Computed values

crystal	theory	remark	result
Pm-3m CsCl (100) on top of I4/mcm Ba3TiS5 (001)	r2SCAN+rVV10 with HSE06 band edges	-	valence band offset of CsCl with respect to Ba3TiS5 -2.85 eV; conduction band offset of CsCl with respect to Ba3TiS5 1.54 eV
Pm-3m ScAl3 (100) on Fm-3m Al (100), coincidence cell 3	r2SCAN+rVV10	-	W_sep 2.34 J/m^2; minimum interfacial distance 2.73 Å; work function of ScAl3 minus that of Al -0.523 eV
I41/amd ZrSiO4 (100) on top of C2/m Gd3BiO3 (001)	r2SCAN+rVV10 with HSE06 band edges	4f levels left out	valence band offset of ZrSiO4 with respect to Gd3BiO3 -5.81 eV; conduction band offset of ZrSiO4 with respect to Gd3BiO3 0.0584 eV
monoclinic aluminium niobate	r²SCAN	-	modulus of rigidity 82 GPa; modulus of elasticity 216 GPa